Computed values

At the DFT (r2SCAN) level, C at the Σ = 9 (221)[1-10] symmetric tilt grain boundary in fcc Rh (interstitial occupancy, solute areal density of 4.62×10¹⁴ cm⁻²) shows a min. C-Rh interatomic distance, d_min of 2.00 Å, a Bader partial charge on the C solute of -0.47 e and a segregation-induced normal expansion of the grain boundary, relative to the undecorated boundary of 0.20 Å.